Computed values

Calculations on Ru(CH₂CHCH₂)(CH₂CHCH) adsorbed on the Ru(0001) surface with r²SCAN+rVV10//rev-vdW-DF2 (remark: the same calculation in rev-vdW-DF2 missed its lab check) yield a formation energy (against Ru(s), CH4(g) and H2(g)) of 5.12 eV. With DFT-r2SCAN, we obtain for Cl on O's site in amorphous In-Ga oxide (In:Ga = 1:2) (at an O site originally bonded to Ga at 1.83 Å, In at 2.06 Å, In at 2.15 Å, Fermi level at the conduction band minimum, against ½Cl2 and ½O2) (remark: a learned potential made the glass; not checked against measurements; one site in one model; in a larger cell the conduction band may take its electrons) a formation energy (charge -1) of 3.16 eV. Calculations on CCHCHCHC/RhAl(110) with mixed Al/Rh termination with optB88-vdW//rev-vdW-DF2 (remark: the same calculation in rev-vdW-DF2 missed its lab check) yield a formation energy (against CH4(g) and H2(g)) of 6.46 eV. With optB88-vdW//rev-vdW-DF2, we obtain for Ti(CH3CH(CH3)O)2 adsorbed on Si-terminated C54-TiSi2(111) (remark: the same calculation in rev-vdW-DF2 missed its lab check) a formation energy (against Ti(s), CH4(g), H2O(g) and H2(g)) of 0.44 eV. With rev-vdW-DF2, we obtain for C₂H₅ adsorbed on the Si-terminated CoSi₂(111) surface (remark: this method missed its lab check) a formation energy (against CH4(g) and H2(g)) of 0.73 eV. With DFT-r2SCAN, we obtain for Cl_O in amorphous In-Ga-Zn-O (In:Ga:Zn = 1:4:1) (at an O site originally bonded to Ga at 1.82 Å, Zn at 1.96 Å, In at 2.08 Å, Fermi level at the conduction band minimum, against ½Cl2 and ½O2) (remark: a learned potential made the glass; not checked against measurements; one site in one model; includes a lasting rearrangement of the glass) a formation energy (charge -1) of 3.03 eV. Calculations on CH₂CCHCCH₂/NiAl(110) with mixed Al/Ni termination with RPBE//rev-vdW-DF2 (remark: the same calculation in rev-vdW-DF2 missed its lab check) yield a formation energy (against CH4(g) and H2(g)) of 7.62 eV. With DFT-r2SCAN, we obtain for interstitial O in amorphous Ga-Zn oxide (Ga:Zn = 5:1) (at a site where it rests at charge 0 as a peroxide ion, with O bonded to Ga at 1.88 Å, Zn at 2.33 Å, and O bonded to Ga at 1.96 Å, Zn at 2.05 Å, Fermi level at the conduction band minimum, against ½O2) (remark: a learned potential made the glass; not checked against measurements, and a related check on crystals missed; a single hole may be bound too weakly; one site in one model) a formation energy (charge -1) of 0.47 eV. With optB88-vdW//rev-vdW-DF2, we obtain for PH/CoSi(100) with mixed Co/Si termination (remark: the same calculation in rev-vdW-DF2 missed its lab check; some starts fell apart, so it may be short-lived) a formation energy (against PH3(g) and H2(g)) of -1.02 eV. With DFT-r2SCAN, we obtain for interstitial O in a non-crystalline In-Ga-Zn mixed oxide (In:Ga:Zn = 10:1:1 by moles of metal) (mean over sites, Fermi level at the conduction band minimum, against ½O2) (remark: a learned potential made the glass; not checked against measurements, and a related check on crystals missed) a formation energy (charge 0) of 0.76 eV and a formation energy (charge -2) of -0.18 eV. Calculations on F_i defect in amorphous In-Zn oxide, cation ratio In:Zn = 1:5 (at a site where it rests at charge -1 as a fluoride ion, with F bonded to In at 2.13 Å, In at 2.38 Å, Fermi level at the conduction band minimum, against ½F2) with DD-PBE0 (remark: a learned potential made the glass; not checked against measurements; one site in one model) yield a formation energy (charge -1) of -3.60 eV. Calculations on amorphous indium zinc oxide (2:1 In:Zn) with one O replaced by N (at an O site originally bonded to In at 2.09 Å, In at 2.22 Å, In at 2.25 Å, Zn at 2.47 Å, Fermi level at the conduction band minimum, against ½N2 and ½O2) with DD-PBE0 (remark: a learned potential made the glass; not checked against measurements, and a related check on crystals missed; a single hole may be bound too weakly; one site in one model) yield a formation energy (charge 0) of 4.72 eV. Calculations on F on O's site in amorphous In-Zn oxide (In:Zn = 1:2) (at an O site originally bonded to Zn at 1.95 Å, In at 2.15 Å, In at 2.23 Å, Zn at 2.46 Å, In at 2.48 Å, Fermi level at the conduction band minimum, against ½F2 and ½O2) with DD-PBE0 (remark: a learned potential made the glass; not checked against measurements; one site in one model) yield a formation energy (charge +1) of -1.04 eV and a formation energy (charge -1) of 1.26 eV. Calculations on SiH* on F-precovered Mo(110), 10.7 F nm⁻² (1.12 nm² cell) with RPBE//rev-vdW-DF2 (remark: the same calculation in rev-vdW-DF2 missed its lab check on clean surfaces; the layer rearranges into a higher form than its reference, and a lower one may exist; the layer has a lower arrangement that the search missed) yield a formation energy (against SiH4(g) and H2(g)) of -0.85 eV and a change in adsorption energy from the clean surface (positive if weaker) of 0.35 eV. With rev-vdW-DF2, we obtain for CH₃N(CH)CH₂CN(CH₃)CH₃ adsorbed on the Ni(111) surface (remark: this method missed its lab check) a formation energy (against CH4(g), NH3(g) and H2(g)) of 5.78 eV. With RPBE//rev-vdW-DF2, we obtain for COH* on Si-terminated IrSi(011) (setting with b < a < c) (remark: the same calculation in rev-vdW-DF2 missed its lab check) a formation energy (against CH4(g), H2O(g) and H2(g)) of 2.39 eV. Calculations on BN* on Si-terminated PtSi(011) (setting with b < a < c) with rev-vdW-DF2 (remark: this method missed its lab check) yield a formation energy (against BH3(g), NH3(g) and H2(g)) of -0.43 eV. With optB88-vdW//rev-vdW-DF2, we obtain for CH₃CCHC on Al-terminated θ-CuAl₂(001) (remark: the same calculation in rev-vdW-DF2 missed its lab check; the surface itself rearranges) a formation energy (against CH4(g) and H2(g)) of 4.01 eV. Calculations on cyclo[C(O)CCHCH2CCHCHCH2] adsorbed on Rh(211) with r²SCAN+rVV10//rev-vdW-DF2 (remark: the same calculation in rev-vdW-DF2 missed its lab check; the slab's lower magnetic state isn't used) yield a formation energy (against H2O(g), CH4(g) and H2(g)) of 8.64 eV. With HSE06 (relaxed in HSE06), we obtain for amorphous indium gallium oxide (1:1 In:Ga) with one O replaced by N (at an O site originally bonded to Ga at 1.84 Å, Ga at 1.85 Å, In at 2.18 Å, Fermi level at the conduction band minimum, against ½N2 and ½O2) (remark: a learned potential made the glass; not checked against measurements, and a related check on crystals missed; one site in one model) a formation energy (charge +1) of 6.27 eV, a formation energy (charge 0) of 4.69 eV and a formation energy (charge -1) of 3.58 eV. Calculations on SiH₃SiH₂SiH₂ adsorbed on the silicon-terminated (112) face of tetragonal MoSi₂ already carrying 16.9 silicon adatoms per square nanometer (1.24 nm² cell) with optB88-vdW//rev-vdW-DF2 (remark: the same calculation in rev-vdW-DF2 missed its lab check on clean surfaces; the surface itself rearranges; the layer rearranges into a lower form than its reference; the layer has a lower arrangement that the search missed) yield a formation energy (against SiH4(g) and H2(g)) of -1.09 eV and a change in adsorption energy from the clean surface (positive if weaker) of -0.04 eV. Calculations on one added water molecule (whole or as two hydroxyls) in amorphous In-Ga-Zn oxide (In:Ga:Zn = 3:1:2) (at a site beside a void where it rests at charge 0 as two hydroxyls, with O bonded to Ga at 1.86 Å, Zn at 2.02 Å, and O bonded to In at 2.11 Å, In at 2.33 Å, Fermi level at the conduction band minimum, against water vapour) with HISS (remark: a learned potential made the glass; not checked against measurements, and a related check on crystals missed; without dispersion; one site in one model) yield a formation energy (charge 0) of -1.60 eV. Calculations on Sc(Me-amd)2 adsorbed on Al/Sc-terminated Al3Sc(111) (Me-amd: N,N'-dimethylacetamidinate) with rev-vdW-DF2 (remark: this method missed its lab check) yield a formation energy (against Sc(s), CH4(g), NH3(g) and H2(g)) of 4.29 eV. With DD-PBE0, we obtain for an interstitial O₂ molecule in a-InGaZnO of composition In:Ga:Zn = 1:2:1 (at a site beside a void where it rests at charge 0 as a triplet O2 molecule, with O bonded to In at 2.59 Å, and O bonded to In at 2.45 Å, Fermi level at the conduction band minimum, against O2 gas) (remark: a learned potential made the glass; not checked against measurements, and a related check on crystals missed; without dispersion; one site in one model) a formation energy (charge 0) of 0.72 eV and a formation energy (charge -2) of -2.09 eV.